Calculated properties

- Ga₂AlAs₃ (P3m1, #156): WC calculated bandgap 0.60 eV
- HfTiSn₂O₈ (P3m1, #156), under uniaxial strain of +1% in the [0001] direction: PBE (remark: doubtful) electron effective mass 2.53 mₑ
- HgCdSe₂ (P3m1, #156), pressurized to 3 GPa: rev-vdW-DF2 (remark: without LO-TO splitting) maximum zone-center phonon frequency (no LO-TO splitting) 192 cm-1
- BaSrRu2O6 (Amm2), +3% uniaxial strain along [100]: PBE magnetization M 0.00 μ_B/atom
- Cd₂ZnN₂ (I4/mmm, #139), under uniaxial strain of -0.75% in the [110] direction: PET-OMAD-S (machine-learned potential) energy relative to the unstrained structure 0.213 meV per atom, σ (uniaxial, tension positive) -0.651 GPa
- Ca₂TiGeO₆ (P4/mmm, #123): PBE (remark: doubtful: it includes the strain energy of another functional's geometry) E_form -2.60 eV/atom
- Hg2CdTe3 (C2), -1.2% biaxial strain in the (001) plane: PBE volume per atom 33.2 Å^3/atom
- Mo₂Ga₅ (P4/mbm, #127): optB88-vdW density of states within about 0.4 eV of the Fermi energy 0.499 states/eV per atom
- CdZnSc₄O₈ (F4̄3m, #216): PBE hole eff. mass (directional harmonic avg.) 0.949 mₑ
- InSc₃N₄ (Pmm2, #25): PBEsol electron effective mass 0.78 mₑ
- Fe₃Co₂Ni (P4/mmm, #123), -3.6% equibiaxial strain in (001): r2SCAN density of states within about 0.2 eV of the Fermi energy 0.716 states/eV per atom, spin polarisation near the Fermi level -61.53 %, largest single-site spin moment (m_max) 3.022 μB
- Ga₇AlP₈ (P4̄m2, #115), -2.4% equibiaxial strain in (001): PBEsol strain component in the direction normal to (001) 2.156 %